the Bethe-Salpeter equation (on r2SCAN's bands) gives Ge2InLiO6 (Pbca) (gap: G0W0) a S1 exciton binding energy (BSE) of 0.440 eV.
PBEsol+DMFT at 600 K with no U on the anions, paramagnetic, at long wavelengths predicts that clinopyroxene CoGe2O6Sr has a long-wavelength refractive index from DMFT of 1.95.
r2SCAN meta-GGA gives WGe2 (tungsten digermanide) (P6222) a mean atomic volume of 15.1 Å^3/atom.
r2SCAN meta-GGA predicts that the (210) surface of Sc2BiTe (Pbcm) has a specific surface energy of 0.75 J/m2.
r2SCAN meta-GGA predicts that the (131) facet of O5Sc6 (C2/m) has a specific surface energy of 1.07 J/m2.
r2SCAN+rVV10 predicts that BiCaMg (Pnma) has a mean atomic volume of 28.5 Å^3/atom.
r2SCAN+rVV10 predicts that alpha-sodium trioxovanadate(V) has a modulus of rigidity (G) of 21 GPa and a modulus of elasticity in tension of 53 GPa.
r2SCANh gives Ga2Se2Te (I41md) a static εr of 8.5.